At the LDA level, SrCaPb2TeSe3 (Pm, no. 6) shows a m_e* of 0.20 mₑ.
According to r2SCAN, yttrium scandium aluminum nitride (YScAl2N4) (C2/m, no. 12) (remark: doubtful) has a m_e* of 0.36 mₑ.